Simulation summary

crystal  symmetry  functional  result
Cu3Zn2Al8  Cmmm  r2SCAN  maximum ρλ over the transport axes 15.1 ×10⁻¹⁶ Ω m²
La5SnTe4  #87  r2SCAN+rVV10  width of the energy range where the principal components of Re ε differ in sign 0.00 eV; mean imaginary dielectric constant ε₂ due to interband transitions at wavelengths of 800 to 2500 nm 3.3
Y2SnGe2  #65  r2SCAN  width of the energy range where the principal components of Re ε differ in sign 0.00 eV; mean imaginary dielectric constant ε₂ due to interband transitions at wavelengths of 800 to 2500 nm 32
Cs2AgCeI6  Fm-3m  r2SCAN+U  formation enthalpy -1.48 eV atom⁻¹